{"compound": "rhombohedral InScB2O6", "space_group": "R-3", "system": "-1.2% uniaxial strain along [1-100]", "method": "PBEsol", "volume per atom [A^3/atom]": 10.2}
{"compound": "cubic ordered W3Ga0.5Al0.5", "space_group": "Pm-3", "method": "LDA", "density of states within about 0.2 eV of the Fermi energy [states/eV per atom]": 0.399}
{"compound": "orthorhombic ordered W0.25Mo0.75", "space_group": "Pmma", "method": "EAM (force field)", "remark": "without LO-TO splitting", "top zone-centre optical mode [cm-1]": 279}
{"compound": "monoclinic yttrium disilicate", "space_group": "P21/m", "system": "+2% uniaxial strain along [100]", "method": "PBEsol", "calculated VBM–CBM gap [eV]": 5.19}
{"compound": "MgCdZnO3", "space_group": "Cm", "system": "+4.5% shear strain between [010] and [001]", "method": "SevenNet-l3i5 (machine-learned potential)", "lowest zone-centre optic mode frequency (negative when imaginary) [cm-1]": 87.98}
{"compound": "galena (PbS)", "space_group": "Fm-3m", "system": "+2.4% uniaxial strain along [001]", "method": "revPBE", "remark": "doubtful: the differences between the cells may be largely numerical noise or rounding", "lowest zone-centre optic mode frequency (negative when imaginary) [cm-1]": -34.89}
{"compound": "4H-BaMnO3", "space_group": "P63/mmc", "system": "+1.5% biaxial strain in the (11-20) plane", "method": "PBEsol", "remark": "not the ground state", "lattice parameter along the a axis [Å]": 5.667, "c [Å]": 9.321, "theoretical density [g/cm3]": 6.232, "average nearest-neighbour interatomic distance [Å]": 2.092, "minimum first-shell coordination distance d_min of Mn [Å]": 1.905, "first-shell Mn bond distance (max.) [Å]": 1.953, "measured": "unstrained BaMnO3 (β, hexagonal, P63/mmc): a = 5.669, c = 9.375 Å (X-ray diffraction), density = 6.07 g/cm³ (pycnometry)"}
{"compound": "tetragonal WTaTe8", "space_group": "P422", "system": "-1.5% uniaxial strain along [001]", "method": "PBE", "lattice parameter along the a axis [Å]": 6.631, "c [Å]": 6.767, "theoretical density [g/cm3]": 7.731, "average nearest-neighbour interatomic distance [Å]": 2.843, "minimum first-shell coordination distance d_min of Ta [Å]": 2.882, "first-shell Ta bond distance (max.) [Å]": 2.882}